As₂CaO₆ (space group P3̄1m, #162) by r2SCAN => G-modulus 73 GPa, modulus of elasticity in tension 185 GPa